Calculated properties

gaseous Ni(EtCp)(OH)⁺, doublet, cation of: (ethylcyclopentadienyl)(hydroxo)nickel; ωB97X-D3(BJ); zero-point energy 4.190 eV
α-Al₂O₃ [R-3c], N_O defect, defect charge -1, conc. 1E20 cm-3, w/o free-carrier scattering, directional avg.; PBEsol (partly with r2SCAN force constants) + T-matrix and Boltzmann transport (remark: the same calculation in r2SCAN missed its lab check on dopants that give free carriers; the defect's scattering is probably a little low); lattice thermal conductivity κ_L at 200 K 67.0 W/(m·K); lattice thermal conductivity κ_L at 400 K 24.4 W/(m·K); lattice thermal conductivity κ_L at 600 K 15.6 W/(m·K)
aqueous cleavage of the Si-O bond of Si(OSi(OH)3)F2-OSi(OH)3 (a cluster model of SiO2) by OH⁻, 3 added explicit waters, c(etchant) = 1 mol/L, along the associative path; ωB97M-V/SMD//B3LYP-D4 (remark: this method missed its lab check); Gibbs free energy of activation ΔG‡ at 25 °C for the greatest climb from the reactants or any previously reached minimum 51.1 kJ mol⁻¹; log10 k (Eyring, per bond, k in s⁻¹, 25 °C, 1 M etchant) 3.8
low-density a-InGaZnO₄ model with ρ = 4.75 g·cm⁻³, In atom (bonded to 5 O at 2.07 to 2.37 Å), pristine, quenched model 5; LAK on r2SCAN geometries (remark: such values missed their lab check, which had only other elements; a learned potential made the glass); ¹¹⁵In NMR quadrupolar coupling parameter C_Q 247 MHz